PBE predicts that the ordered Mg0.8Zn0.2O (001) surface (space group Immm, no. 71) (15.1 Å thick film) has an ionization energy of 4.63 eV. vdW-DF-cx predicts that the LiAgCl2 (11-20) surface (space group R3m, no. 160) (8.0 Å thick film) has an ionization energy of 6.77 eV.